Simulation summary

Task: estimate the PBEsol result for a neutral Mn vacancy in MnCo2Ga4 in P4/mmm (28-atom cell, from the pure elements) (remark: doubtful: it relaxed to a cell whose proportions differ from the given one's by over 8%).
Answer: defect formation enthalpy ΔHf 0.47 eV

Q: What does PBEsol give for the MgAuBiTe3 (010) surface in P2_1/m, monoclinic (film thickness 8.8 Å)?
A: The surface energy σ is 0.20 J m⁻².